According to r2SCAN, interstitial carbon at an asymmetric 22° grain boundary in hexagonal close-packed ruthenium, boundary planes (10 -9 -1 7)/(5 -11 6 7) (site ranked 53 of 101 by stability with a machine-learned interatomic potential (1 = most stable), 0.84 solute atoms/nm²) has a shortest C-Ru distance of 1.96 Å, a Bader charge of the C solute of -0.81 e and a Voronoi volume of the C solute of 9.3 Å³.